{"formula": "tetragonal Eu₂HFCl₂", "sg": "P4̄m2, No. 115", "case": "SL with (m, n) = (1, 1)", "xc": "r2SCAN", "net magnetic moment [μB/atom]": 2.3}
{"formula": "Cs2MnCdBr6", "sg": "P-3m1", "case": "1 + 1 superlattice", "xc": "r2SCAN", "net magnetic moment [μB/atom]": 0.5}